Computed values

RPBE run on diffusion of the interstitial C along the coincidence interface of Al3Sc(111) with Ta-terminated WC-type TaN(0001), near-coincidence 1:4 cell, rotated through 0°, TaN layer under -1.6% and -1.6% in-plane strain (remark: the same calculation in r2SCAN missed its lab check; an idealized interface) finished: migration barrier along [10-1] = 1.75 eV, migration barrier along [-12-1] = 1.75 eV, migration barrier along the easiest direction, referenced to bulk = -0.01 eV, migration barrier in the easiest direction minus the bulk's, plus the segregation energy = -0.61 eV
rev-vdW-DF2 run on reaction Co(tmeda)Cl2* → Co(CH3N(CH3)CH2CHN(CH3)CH3)Cl2* + H* on Si-terminated CoSi2(111) precovered with 16.1 Si per nm², 1.49 nm² cell, tmeda: tetramethylethylenediamine (remark: this method missed its lab check on clean surfaces' barriers; only an estimate, as no saddle converged; a reactant or product has no intact minimum) finished: energy of the activated complex relative to the reactant in the gas phase = -0.95 eV